- TiIr2 intermetallic (I41/amd), lattice parameters set to TiCo2 values: DFT (PBEsol) density of states within about 0.4 eV of the Fermi energy 0.478 states/eV per atom
- MnAl intermetallic (P4/mmm), spin-parallel state: MS-B86bl density of states within about 0.4 eV of the Fermi energy 0.524 states/eV per atom, spin polarization near the Fermi level -43.63 %, largest local magnetic moment (spin contribution) 2.585 μB [measured: MnAl (τ, P4/mmm): ordered moment 1.94 μB (for Mn)]
- Co5Al6 (Immm), +1.6% uniaxial strain along [100], other dimensions held: HSE12s density of states within about 0.4 eV of the Fermi energy 0.249 states/eV per atom, strain-induced change in total energy 3.427 meV atom⁻¹, axial stress under uniaxial loading (tensile positive) 5.712 GPa
- UB2C (R-3m): DFT (PBEsol) density of states within about 0.4 eV of the Fermi energy 0.950 states/eV per atom, spin polarization near the Fermi level 29.02 %, largest local magnetic moment (spin contribution) 1.412 μB
- iron palladium platinum telluride (Fe2PdPtTe8) (C2/m): GAM density of states within about 0.4 eV of the Fermi energy 0.729 states/eV per atom, spin polarization near the Fermi level -40.97 %, largest local magnetic moment (spin contribution) 1.507 μB
- W2MnPd9 intermetallic (P4/mmm): DFT (r2SCAN) density of states within about 0.4 eV of the Fermi energy 0.647 states/eV per atom, spin polarization near the Fermi level 48.97 %, Voigt–Reuss–Hill shear modulus 84.35 GPa, isotropic Young's modulus in the Voigt–Reuss–Hill (VRH) scheme 222.2 GPa, c11 286.6 GPa, c12 166.4 GPa
- ordered Hf0.5Zr0.5SnAs (P4mm): DFT (r2SCAN) density of states within about 0.4 eV of the Fermi energy 0.413 states/eV per atom
- ordered Ga2Si0.75Ge0.25O (C2), biaxial ε_∥ = -3%, (100) plane: optPBE-vdW density of states within about 0.4 eV of the Fermi energy 0.080 states/eV per atom
- Al3In4N4P3 (Imm2): rev-vdW-DF2 density of states within about 0.4 eV of the Fermi energy 0.070 states/eV per atom
- W16AgAu intermetallic (C2/m): SOGGA density of states within about 0.4 eV of the Fermi energy 0.709 states/eV per atom
- cobalt rhodium bismuth phosphide (CoRh3Bi4P4) (P1): AM05 density of states within about 0.4 eV of the Fermi energy 0.279 states/eV per atom
- Al7P2As3Bi2 (R3m), biaxial ε_∥ = +1.6%, (0001) plane: SG4 density of states within about 0.4 eV of the Fermi energy 0.091 states/eV per atom, strain-induced change in total energy 4.708 meV atom⁻¹, ⟨σ_∥⟩ (tension positive) 1.970 GPa
- MgIr2O6 (P42/mnm): DFT (LDA) density of states within about 0.4 eV of the Fermi energy 0.510 states/eV per atom
- Cr3PtAu4 intermetallic (P2/m), [100] axis strained by +2.4%, remaining dimensions unchanged: hybrid DFT (HSE06) density of states within about 0.4 eV of the Fermi energy 0.318 states/eV per atom, largest local magnetic moment (spin contribution) 3.966 μB
- SrCaCuO2F2 (Cmcm), on the lattice of SrPbCuO2F2: hybrid DFT (HSE06) density of states within about 0.4 eV of the Fermi energy 0.087 states/eV per atom
- ordered SnTiS1.5Te2.5 (P3m1): OFR2 density of states within about 0.4 eV of the Fermi energy 0.590 states/eV per atom